Computed values

At the DFT (LDA) level, substitutional In on the Zn site (InZn) in SnZnRh4Sc2 (R-3m) (1 in 4) shows an average DOS within approximately ±0.4 eV of the Fermi level of 0.441 states/eV per atom.
At the DFT-PBEsol level, substitutional Ge on the As site (GeAs) in GaPt5As (P4/mmm) (1 in 4) shows an average DOS within approximately ±0.4 eV of the Fermi level of 0.279 states/eV per atom.
At the DFT-r2SCAN level, Cu substituting for Ag in AgMnSnSe4 (Imma) (1 in 4) shows an average DOS within approximately ±0.4 eV of the Fermi level of 0.302 states/eV per atom, a near-E_F spin polarization of 69.75 %, a total magnetization of the cell of 15.85 μ_B and a largest local magnetic moment (spin contribution) of 4.116 μ_B.
According to DFT-r2SCAN, substitutional O on the N site (ON) in HfN (P6_3/mmc) (1 in 24) has an average DOS within approximately ±0.4 eV of the Fermi level of 0.241 states/eV per atom.